Calculated properties

With r²SCAN with spin-orbit coupling, we obtain for thallium copper selenide (TlCuSe) (space group P4/nmm) a valence-band-edge spin splitting calculated with r²SCAN of 0.000 meV, a r2SCAN Rashba coefficient αR at the valence band maximum of 0.00 eV Å, a r2SCAN spin splitting at the conduction band minimum of 0.000 meV, a CBM Rashba splitting parameter calculated with r²SCAN of 0.00 eV Å and a r2SCAN VBM valley splitting of 0.000 meV.
With r²SCAN, we obtain for NaZr2N3 (space group P-3m1) a magnetic moment per atom of 0.00 μB/atom.
Calculations on delafossite-type NbCuN2 with r²SCAN yield an atomic volume of 12.4 Å^3/atom.
Calculations on intermetallic MgPdGa (space group Pnma) with r²SCAN, from the optical spectrum yield an intraband plasma frequency of 5.36 eV.
Calculations on CuSrO2Cl (space group Cmme) (temperature: 300) with Boltzmann equation in PET-MAD, on a structure that the potential relaxed and DFT didn't yield an off-diagonal fraction κOD/κL at 300 K (phonon Boltzmann transport, MLFF) of 7 %, a MLIP-BTE ratio of four-phonon to total scattering for heat-conducting modes at T = 300 K of 15 % and a mean free path above which phonons carry half of the heat at 300 K (Boltzmann transport, machine-learned potential) of 7.4 nm.
With r²SCAN+U, we obtain for lithium copper cobalt oxide (Li2CuCoO4) (space group P2/m) an atomic volume of 8.3 Å^3/atom.
Calculations on rubidium silver bismuth oxide (RbAgBi2O4) (space group C2/m) with r²SCAN yield a low-frequency dielectric constant of 33.6.
With r²SCAN, we obtain for rhombohedral chromium(III) sulfide a heat of formation of -1.04 eV atom⁻¹. Experiment gives Cr2S3 (phase not stated) a formation enthalpy of -432.3 kJ/mol, or -0.8961 eV/atom (298.15 K).
With r²SCAN, for the best-conducting or the mean polarisation, we obtain for zirconium diarsenide (space group P4/nmm) (wavelength: 633, thickness: 10) an Epl of the lowest plasmon mode (best-conducting or average polarization) of 18.81 eV.
With r²SCAN, we obtain for sodium niobium molybdenum oxide (NaNbMoO6) (space group Cm) an ε∞ of 3.80, a wavenumber of the softest optical phonon of 84 cm⁻¹, an ω_max(Γ) with LO–TO splitting of 985 cm⁻¹, a combined spectral width of the hyperbolic regions of 640 cm⁻¹ and a lowest polar phonon frequency of 84 cm⁻¹.
With r²SCAN, we obtain for potassium beryllium titanium oxide (K2BeTiO4) (space group P2_1) an energy above the convex hull of competing phases of 43 meV/atom.
With HSE06, we obtain for CaSr2ICl5 (space group Pca2_1) a theoretical Eg (direct) of 5.18 eV.
Calculations on sodium magnesium phosphide (Na2MgP) (space group P4/nmm) with phonons alone in r²SCAN, at 300 K yield an electron λ_mfp (300 K, r2SCAN) of 37.4 nm.
With PBEsol with the coupling to phonons, we obtain for ScBe5 (space group P6/mmm) a Sommerfeld constant γ of 5.04 mJ/(mol K²).
Calculations on gold aluminum telluride (AuAlTe2) (space group Pmc2_1) with a learned potential, on a structure that the potential relaxed and DFT didn't yield a V_MLIP (MLIP-relaxed geometry, not DFT-relaxed) of 28.90 Å^3/atom, an E_f (MLIP energy and geometry, not DFT-relaxed) of -0.301 eV atom⁻¹ and a ML-potential decomposition energy (negative if stable, structure relaxed by the potential and not by DFT) of 61 meV/atom.
With r²SCAN, we obtain for Na2Ba2UO2S4 (space group P-1) a magnetic moment per atom of 0.00 μB/atom.